Relaxed structures from a DFT study of these cases:
- the reaction Hf(CH3COO)2* + Cl* + CH3COOH(g) → Hf(CH3COO)3* + HCl(g) at a top Hf atom (originally bonded to 4 O and 3 Cl) on chlorinated monoclinic HfO2(-111), with 9.2 Cl per nm²
- the reaction Hf(CH3COO)3* + Cl* → Hf vacancy + HfCl(CH3COO)3(g) at a top Hf atom (originally bonded to 4 O and 3 Cl) on chlorinated monoclinic HfO2(-111), with 9.2 Cl per nm²
- the reaction Hf* + 4 Cl* → Hf vacancy + HfCl4(g) at a top Hf atom (originally bonded to 4 O and 3 Cl) on chlorinated monoclinic HfO2(-111), with 9.2 Cl per nm²
- the reaction Hf* + 4 Cl* + 3 CH3COOH(g) → Hf vacancy + HfCl(CH3COO)3(g) + 3 HCl(g) at a top Hf atom (originally bonded to 4 O and 3 Cl) on chlorinated monoclinic HfO2(-111), with 9.2 Cl per nm²
- a top Hf atom (originally bonded to 4 O and 3 Cl) carrying 2 CH3COO (the surface has 2 Cl fewer) on chlorinated monoclinic HfO2(-111), with 9.2 Cl per nm²
- a top Hf atom (originally bonded to 4 O and 3 Cl) carrying 3 CH3COO (the surface has 3 Cl fewer) on chlorinated monoclinic HfO2(-111), with 9.2 Cl per nm²

They can include metastable forms and reference structures, such as a clean host or a free molecule. Learned potentials proposed many of the starting structures, and made any amorphous part.

A slab (6 C, 21 Cl, 9 H, 36 Hf and 66 O atoms), relaxed in r2SCAN+rVV10 with the first 42 atoms held:
138
Lattice="11.8704 0 0 -4.9449 11.0328 0 0 0 30" pbc="T T F"
Cl 4.511 2.11 6
Cl -1.092 5.788 6.001
Cl 5.171 9.465 6
Cl -0.351 2.509 6.469
Cl 5.913 6.187 6.468
Cl 0.31 9.863 6.469
Cl 7.944 3.608 6.684
Cl 2.34 7.286 6.684
Cl -3.265 10.963 6.684
Cl 7.888 0.628 6.99
Cl 2.283 4.305 6.99
Cl -3.322 7.982 6.99
O 10.39 0.469 8.192
Hf 9.594 2.335 8.177
O 4.785 4.146 8.191
Hf 3.989 6.012 8.177
O -0.821 7.824 8.192
Hf -1.616 9.69 8.177
Hf 3.752 2.41 8.281
Hf -1.853 6.087 8.281
Hf 4.413 9.765 8.281
O 4.139 0.48 8.472
O -1.466 4.158 8.473
O 4.799 7.835 8.473
Hf 6.124 0.074 8.667
Hf 0.519 3.752 8.666
Hf 6.784 7.429 8.666
O 1.78 2.051 8.759
O 8.045 5.729 8.76
O 2.44 9.406 8.759
Hf 0.452 0.42 8.874
Hf 6.717 4.098 8.874
Hf 1.112 7.775 8.874
O 5.896 2.092 9.122
O 0.29 5.77 9.121
O 6.556 9.447 9.121
O -0.585 2.196 9.509
O 5.681 5.873 9.509
O 0.076 9.551 9.509
O 8.383 2.891 9.671
O 2.777 6.569 9.671
O -2.828 10.246 9.671
O 3.764 2.92 10.376
O -1.88 6.591 10.393
O 4.446 10.276 10.407
O 6.636 0.19 10.744
O 1.004 3.844 10.732
O 7.274 7.545 10.75
O 0.246 0.29 11.002
O 6.501 3.97 10.972
O 0.883 7.648 10.993
Hf 5.457 2.016 11.251
Hf -0.183 5.704 11.275
Hf 6.11 9.369 11.284
O 4.211 0.404 11.46
O -1.421 4.088 11.501
O 4.855 7.762 11.456
Hf -0.266 2.306 11.623
Hf 5.977 5.968 11.561
Hf 0.393 9.651 11.637
Hf 8.516 3.487 11.714
Hf 2.906 7.161 11.722
Hf -2.663 10.832 11.669
O 9.67 1.69 11.847
O 4.055 5.365 11.787
O -1.555 9.05 11.823
Hf 8.407 0.072 11.972
Hf 2.822 3.767 11.965
Hf -2.789 7.409 12.007
O 1.796 1.844 12.326
O 2.447 9.19 12.284
O 7.918 5.529 12.4
O 1.586 5.563 12.439
O 7.248 1.936 12.498
O -3.96 9.271 12.543
O 4.521 2.837 12.828
O -1.126 6.57 12.876
O 5.181 10.159 12.933
O -0.14 2.74 13.634
O 0.502 10.086 13.641
O 8.869 3.607 13.817
O 3.016 7.236 13.793
O -2.309 10.977 13.77
Cl 5.628 6.514 14.01
O 3.081 11.011 14.095
O 2.665 3.866 14.17
O -3.235 7.329 14.197
Hf 1.506 1.673 14.421
Hf 2.191 9.012 14.444
O 0.249 0.089 14.625
Hf 7.648 1.986 14.628
O 6.506 3.783 14.586
Hf 7.791 5.35 14.609
Hf 1.814 5.733 14.575
Hf -3.379 9.387 14.592
O -0.03 5.082 14.771
Hf 4.588 3.121 14.878
O 0.828 7.532 14.886
Hf 5.143 10.689 14.901
O 5.737 1.401 15.039
O 9.728 1.564 15
Hf -1.142 6.918 15.033
O -1.463 8.944 14.962
Hf -1.348 3.532 15.103
Hf -0.638 10.884 15.154
O 3.293 1.658 15.391
O -2.334 5.277 15.55
O 3.862 9.18 15.671
Cl 6.618 8.657 15.968
O 7.035 5.903 16.515
Cl 0.444 2.59 16.61
O 1.904 5.305 16.647
Cl 1.07 9.96 16.691
Cl 8.291 2.889 16.921
Cl -2.66 10.502 16.895
O 3.106 7.069 17.042
Cl 4.595 3.966 17.136
O 5.122 10.778 17.253
C 2.44 6.073 17.482
Cl -0.978 7.074 17.468
Hf 4.496 8.541 17.499
C 6.662 6.147 17.687
O 5.645 6.883 17.939
C 5.81 10.676 18.349
H 8.479 5.601 18.619
H 10.68 1.724 18.784
C 7.412 5.583 18.841
O 6.015 9.513 18.777
C 2.264 5.837 18.933
H 0.404 0.956 18.96
H 7.113 4.538 18.951
C 11.2 0.829 19.113
H 1.866 4.84 19.1
H 1.559 6.585 19.306
Cl 3.093 9.158 19.299
H 3.208 5.979 19.458
H 7.184 6.129 19.752
H 11.032 0.637 20.171

A molecule (6 C, 1 Cl, 9 H, 1 Hf and 6 O atoms), relaxed in r2SCAN+rVV10:
23
pbc="F F F"
Hf 0.724 -0.282 -0.344
Cl 2.625 -1.24 -1.346
O -0.561 -2.015 -0.133
C -1.484 -1.309 0.382
C -2.79 -1.91 0.762
O -1.267 -0.06 0.54
H -3.19 -1.415 1.644
H -2.688 -2.981 0.917
H -3.489 -1.742 -0.062
O 1.265 -0.958 1.687
C 1.714 0.197 1.956
C 2.371 0.503 3.253
O 1.608 1.094 1.049
H 3.451 0.424 3.109
H 2.068 -0.212 4.013
H 2.15 1.525 3.554
O 0.547 1.571 -1.413
C -0.137 1.034 -2.353
C -0.564 1.836 -3.528
O -0.413 -0.198 -2.24
H -1.003 2.774 -3.189
H 0.324 2.089 -4.112
H -1.261 1.277 -4.145

A molecule (6 C, 1 Cl, 9 H, 1 Hf and 6 O atoms), relaxed in r2SCAN+rVV10:
23
pbc="F F F"
Hf -0.049 -1.002 -0.255
Cl -0.165 -3.289 -0.832
O -0.407 -0.551 -2.32
C -1.117 0.478 -2.038
C -1.645 1.347 -3.121
O -1.325 0.724 -0.814
H -0.821 1.962 -3.49
H -1.995 0.737 -3.952
H -2.433 1.995 -2.746
O 1.95 -1.37 0.435
C 2.367 -0.23 0.029
C 3.761 0.207 0.299
O 1.539 0.508 -0.583
H 3.786 0.636 1.303
H 4.434 -0.647 0.283
H 4.067 0.97 -0.411
O -1.712 -1.338 1.059
C -1.261 -0.527 1.941
C -2.05 -0.223 3.162
O -0.138 0.013 1.714
H -2.788 0.539 2.9
H -2.588 -1.108 3.492
H -1.408 0.169 3.946
